We ran PBE0-D3(BJ)//ωB97X-D3(BJ) on dissociative attachment of an electron to an isolated BBr₃(py) molecule to give BBr₂(py) and an atomic bromine anion (py: pyridine) (remark: not checked against measurements) and found that its minimum energy thermochemically required for the reaction at 0 K is -0.35 eV.
When Sc_Hf–Hᵢ in HfZrO₄ [Pc, #7] (polar orthorhombic phase, Hf and Zr in alternate (001) planes, charge +1, C1 symmetry, local vibrational mode: the 3rd highest of 3, a bend or wag of H across its bond to O) is calculated with r2SCAN (remark: may lie within the host's longitudinal optical band), the harm. freq. is 822 cm-1 and the harmonic frequency ω with an O atom 0.98 Å away from the defect's H labeled as ¹⁸O instead of ¹⁶O is 820 cm-1.
We ran HSE06 on Sn occupying one In site near the interface between (001)-oriented bixbyite In₂O₃ and an amorphous Al₂O₃ overlayer (in the bixbyite In₂O₃ region, d = 0.9 Å from interface 1) (remark: one site in one model; shallow levels aren't counted) and found that its stable net charge for EF anywhere between Ev and Ec of bixbyite In₂O₃ is 1 e.
We ran B2GP-PLYP-D3(BJ)//ωB97X-D3(BJ) on gas-phase SiCl₂⁺ production via e⁻ + SiCl₂(C₂H₄) → SiCl₂⁺ + C₂H₄ + 2e⁻ (remark: not checked against measurements) and found that its minimum energy thermochemically required for the reaction at 0 K is 10.44 eV.
When 1,4-di-tert-butyl-1,4-diazabutadiene adsorbed on bare Cu(111) (not dissociated, surface concentration 0.67E14 cm-2) is calculated with r2SCAN+rVV10, the slab deformation energy is 0.39 eV, the ΔE_def of the adsorbate is 3.59 eV, the interaction energy between the deformed adsorbate and the deformed surface is -5.67 eV and the non-local dispersion part of the adsorption energy is -1.07 eV.
We ran r2SCAN+rVV10 on SiH3(NEt2) adsorbed on bare W(110) (coverage 0.88 per nm², intact) and found that its net charge of the adsorbed species by Bader partitioning is -0.66 e and its work function change upon adsorption is -0.98 eV.
We ran harmonic transition-state theory on optB88-vdW//rev-vdW-DF2 on chlorine transfer from adsorbed SiCl₃N(C(CH₃)(NCH₃))(CH₃) to the Co/Si-terminated CoSi(100) surface leaving adsorbed SiCl₂N(C(CH₃)(NCH₃))(CH₃) (remark: the same calculation in rev-vdW-DF2 missed its lab check on barriers; a lower, chelated state may have been missed; DFT didn't follow the whole path) and found that its log10 k_fwd (s⁻¹) at 200 °C is 9.5, its log10 k_fwd (s⁻¹) at 300 °C is 10.0 and its log10 k_fwd (s⁻¹) at 400 °C is 10.3.
When rocksalt MgO ((001) film at 0% biaxial strain, space group Fm-3m, pseudocubic axes a ≤ b, single domain at 0 K and fixed strain) is calculated with LDA (remark: not checked against measurements; r2SCAN+rVV10 misses the rise in permittivity seen in real (Be,Mg)O films), the out-of-plane dielectric constant between fields of ±1 MV/cm is 9.43, the change in out-of-plane polarization from 0 to 1 MV/cm is 0.75 μC/cm2 and the out-of-plane energy storage density at 1 MV/cm is 0.37 J/cm³.